First-principles data

r²SCAN gives the (010) surface of Pt-Cu-Al compound Pt6Cu5Al in Cmmm (11.7 Å thick layer) a surface energy of 1.95 J/m².
HISS+SOC predicts that the (110) surface of CaLaAuZn in F-43m (7.7 Å film) (remark: doubtful: it includes the strain energy of another functional's geometry) has a surface energy of 0.83 J/m².